Simulation summary

Within GGA-PBEsol, Rh at a Σ = 7 (321)[-111] symmetric tilt boundary in BCC Mo (one solute atom per 0.93 nm²) (remark: the same calculation in r2SCAN missed its lab check) is found to have an E_seg,min (from a bulk Mo substitutional site, negative if bound) of -1.16 eV.